Calculated properties

DFT-PBEsol gives a magnesium dopant on a lithium site in LiNaNb₂O₆ in No. 146 (sublattice concentration 1/4) (remark: doubtful) a total spin moment m_s of the cell of 0.187 Bohr magnetons and a largest local magnetic moment (spin contribution) of 0.038 Bohr magnetons.

r²SCAN+D3(BJ) gives a scandium dopant on a tungsten site in MoSe₂Te₂W in No. 156 (sublattice concentration 1/4) a total spin moment m_s of the cell of 0.999 Bohr magnetons and a largest local magnetic moment (spin contribution) of 0.174 Bohr magnetons.

DFT-r2SCAN predicts that a tantalum dopant on a hafnium site (4-fold site) in Hf₃O₈Ti in No. 42 (sublattice concentration 1/6) has a total spin moment m_s of the cell of 1 Bohr magnetons and a largest local magnetic moment (spin contribution) of 0.442 Bohr magnetons.

DFT-PBE predicts that a neutral N vacancy (site 3 of 4) in Ge3Si3N8 in C2 (28-atom cell) (remark: doubtful) has a total spin moment m_s of the cell of 1 Bohr magnetons.

DFT-r2SCAN predicts that Mg substituting for Na (site 1 of 3) in Na4TiP2O9 in Cmme (1 in 8) has a total spin moment m_s of the cell of 1 Bohr magnetons and a largest local magnetic moment (spin contribution) of 0.432 Bohr magnetons.

DFT-PBEsol gives a lead dopant on an aluminum site (site 1 of 2) in Al₂InO₆Sc in No. 146 (sublattice concentration 1/8) a total spin moment m_s of the cell of 0.987 Bohr magnetons and a largest local magnetic moment (spin contribution) of 0.253 Bohr magnetons.

rVV10 gives a selenium dopant on a chlorine site in Cl₂Mn in No. 12 (sublattice concentration 1/24) a total spin moment m_s of the cell of 1 Bohr magnetons and a largest local magnetic moment (spin contribution) of 4.331 Bohr magnetons.

MS2 gives a neutral As vacancy (site 5 of 8) in Al3Ga5As8 in P1 (32-atom cell) (remark: doubtful) a total spin moment m_s of the cell of 0.444 Bohr magnetons and a largest local magnetic moment (spin contribution) of 0.058 Bohr magnetons.

PBE+D3 predicts that a nitrogen dopant on an oxygen site (site 1 of 2) in AlGaO₃ in No. 155 (sublattice concentration 1/24) has a total spin moment m_s of the cell of 1 Bohr magnetons and a largest local magnetic moment (spin contribution) of 0.824 Bohr magnetons.

DFT-PBE predicts that a selenium dopant on a chlorine site in CaClH in No. 194 (sublattice concentration 1/8) (remark: doubtful: the moment doesn't fit the electron count, so bands are partly filled on this k-mesh) has a total spin moment m_s of the cell of 0.782 Bohr magnetons and a largest local magnetic moment (spin contribution) of 0.207 Bohr magnetons.

PBEsol+D3(BJ) gives a bismuth dopant on a silicon site (site 4 of 7) in C₈Si₇Sn in No. 8 (Bi doping level: 14.3%) (remark: doubtful) a total spin moment m_s of the cell of 0.000 Bohr magnetons and a largest local magnetic moment (spin contribution) of 0.000 Bohr magnetons.

DFT (LDA) predicts that a rhenium dopant on a molybdenum site (site 1 of 3) in Mo₃S₄Te₄W in No. 156 (sublattice concentration 1/9) (remark: doubtful) has a total spin moment m_s of the cell of 0.369 Bohr magnetons and a largest local magnetic moment (spin contribution) of 0.084 Bohr magnetons.

PBE+D3(BJ) gives an antimony dopant on a tungsten site in MoS₂Se₂W in No. 187 (Sb doping level: 25%) (remark: doubtful) a total spin moment m_s of the cell of 0.164 Bohr magnetons and a largest local magnetic moment (spin contribution) of 0.025 Bohr magnetons.

PBE+D3(BJ) predicts that a neutral sulfur-on-molybdenum antisite in MoSSe₃W in No. 156 (supercell of 24 atoms) (remark: doubtful: the moment doesn't fit the electron count, so bands are partly filled on this k-mesh) has a total spin moment m_s of the cell of 0.610 Bohr magnetons and a largest local magnetic moment (spin contribution) of 0.061 Bohr magnetons.

DFT-PBE predicts that a neutral N vacancy (site 4 of 6) in In2AlN3 in Cm (24-atom cell) (remark: doubtful) has a total spin moment m_s of the cell of 0.327 Bohr magnetons and a largest local magnetic moment (spin contribution) of 0.057 Bohr magnetons.

WC gives a nitrogen dopant on an oxygen site (site 1 of 4) in Ca₂MoO₈W in No. 5 (N doping level: 6.25%) a total spin moment m_s of the cell of 1 Bohr magnetons and a largest local magnetic moment (spin contribution) of 0.629 Bohr magnetons.

mBJ gives a boron dopant on a silicon site in Hf₂O₈SiSn in No. 119 (sublattice concentration 1/4) a total spin moment m_s of the cell of 1 Bohr magnetons and a largest local magnetic moment (spin contribution) of 0.254 Bohr magnetons.

PBE+D3(BJ) predicts that Hg substituting for Al (site 4 of 5) in In3Al5P8 in Cm (1 in 10) (remark: doubtful) has a total spin moment m_s of the cell of 0.268 Bohr magnetons and a largest local magnetic moment (spin contribution) of 0.052 Bohr magnetons.

DFT-PBEsol predicts that a neutral vacancy on the zirconium sublattice in t-O₂Zr (supercell of 24 atoms) has a total spin moment m_s of the cell of 4 Bohr magnetons and a largest local magnetic moment (spin contribution) of 0.558 Bohr magnetons.

DFT-PBE predicts that Se substituting for Br in K2BrI in P4/mmm (1 in 8) has a total spin moment m_s of the cell of 1 Bohr magnetons and a largest local magnetic moment (spin contribution) of 0.314 Bohr magnetons.

DFT (LDA) predicts that an arsenic dopant on a selenium site (site 2 of 4) in KRbSe₃ in No. 1 (sublattice concentration 1/18) (remark: doubtful: the moment doesn't fit the electron count, so bands are partly filled on this k-mesh) has a total spin moment m_s of the cell of 0.836 Bohr magnetons and a largest local magnetic moment (spin contribution) of 0.098 Bohr magnetons.

DFT-PBE predicts that Sn substituting for Sb (site 2 of 2) in Sb2FeGaO6 in R3 (1 in 6) has a total spin moment m_s of the cell of 14 Bohr magnetons and a largest local magnetic moment (spin contribution) of 3.902 Bohr magnetons.

DFT-PBEsol predicts that Sb substituting for Te (site 2 of 3) in Cd3HgSTe3 in Pm (1 in 12) (remark: doubtful: the moment doesn't fit the electron count, so bands are partly filled on this k-mesh) has a total spin moment m_s of the cell of 0.745 Bohr magnetons and a largest local magnetic moment (spin contribution) of 0.112 Bohr magnetons.

DFT-r2SCAN gives a neutral vacancy on the gallium sublattice in CsGaS₂-mC16 (supercell of 32 atoms) a total spin moment m_s of the cell of 1 Bohr magnetons and a largest local magnetic moment (spin contribution) of 0.338 Bohr magnetons.